First-principles data

Ta3Ru in Pm-3n, on the lattice of Mo3Ru / LAK / electronic density of states near the Fermi level (within about 0.2 eV) 0.549 states/eV per atom
Ti2W in I4/mmm, +1.5% biaxial strain in the (001) plane / r²SCAN / cell volume per atom 16.7 Å3/atom